Calculated properties

m-ZrO2, Y_Zr–H_i pair, charge -1, spin 1/2, about C1 symmetry, nucleus: Zr with 7 O at 2.03 to 2.29 Å, 3.32 Å from the atom with the most spin
functional: HSE06 hybrid DFT
remark: not checked against measurements; this charge is never the stable one
⁹¹Zr quadrupole coupling constant C_Q: -22.1 MHz
asymmetry parameter η: 0.56